Calculated properties

- monoclinic HfO2(-111) fluorinated to 18.3 F atoms/nm², surface F atom (bonded to Hf; 0.5 Å below the adsorbate-free surface's top heavy atom) beside intact adsorbed Mo(CO)6, surface coverage 0.76 nm⁻²: r2SCAN+rVV10 (remark: the surface is metastable, as it has a lower form; a bond of the surface opens) fluorine–hafnium bond length 1.91 Å